Simulation summary

GaN(0001) with its top Ga layer fully capped by OH and H2O in a 3:1 ratio, C atom (in C5H16NSi, which has no bond to the surface; bonded to 3 H and N; one of 2 alike) of reacted SiMe3(NMe2) (turned into C5H16NSi (with H from the slab, with no bond to the surface)), adsorption density 0.95 nm⁻²
functional: r2SCAN ΔSCF on r2SCAN+rVV10 geometries
remark: not checked against measurements; the slab has an unscreened polarization field; the surface is metastable, as it has a lower form; other products may be lower
C 1s core-electron binding energy (CEBE) relative to that of C with 3 H and one N as bonded neighbours in the free Me3SiNMe2 molecule: 0.47 eV
ΔBE_initial(C 1s) vs. C bonded to 3 H and N in SiMe3(NMe2)(g): 1.57 eV
final-state term of ΔE_B(C 1s) relative to C bonded to 3 H and N in gaseous (CH3)3SiN(CH3)2: -1.10 eV

bare, unpassivated (100) TiN, C atom (in C2H5; bonded to 3 H and C; one of 2 alike) of the adsorbed product of the step ZnEt* → Zn* + Et* (earlier: ZnEt2 dissociates at its bond to Et), adsorption density 0.86 nm⁻²
functional: r2SCAN ΔSCF on r2SCAN+rVV10 geometries
remark: not checked against measurements; the product may have lower forms
ΔBE (C 1s, adsorbate-free surface WF added) vs. C bonded to 3 H and C in DEZn gas: -2.60 eV
initial-state part of the C 1s shift (relative to C bonded to 3 H and C in gaseous ZnEt2, after adding the adsorbate-free surface's work function): -0.53 eV
final-state (screening) part of the C 1s shift (relative to C bonded to 3 H and C in gaseous ZnEt2, after adding the adsorbate-free surface's work function): -2.07 eV

hydroxylated (-111) surface of monoclinic HfO2 (2.3 terminal OH/nm², 2.3 bridging OH/nm², 2.3 H2O/nm²), C atom (bonded to 2 H, N and C; one of 4 alike) of intact adsorbed Hf(NEtMe)4, adsorption density 0.76 nm⁻²
functional: PBEsol ΔSCF on r2SCAN+rVV10 geometries
remark: not checked against measurements; at best metastable, as a reacted form is lower; a bond of the surface opens
C 1s core-level shift with respect to C bound to 2 H, N and C in gaseous TEMAH: -0.86 eV

hydroxyl-covered anatase TiO2(001) with a terminal OH density of 4.7 × 10¹⁴ cm⁻², C atom (bonded to 2 H, C and Si) of intact adsorbed Si(nPr)(OMe)3, adsorption density 0.78 nm⁻²
functional: r2SCAN ΔSCF on r2SCAN+rVV10 geometries
remark: not checked against measurements; the real surface's full reconstruction is left out
core-level C 1s binding-energy shift (relative to C bonded to 2 H, C and Si in gaseous Si(nPr)(OMe)3): -0.31 eV
initial-state part of the C 1s shift (relative to C bonded to 2 H, C and Si in gaseous Si(nPr)(OMe)3): 0.82 eV
final-state (screening) part of the C 1s shift (relative to C bonded to 2 H, C and Si in gaseous Si(nPr)(OMe)3): -1.13 eV